Within HSEsol, the (110) surface of La3AgO6 (P2/m) (6.4 Å film) is found to have a theoretical minimum direct band gap of 2.755 eV.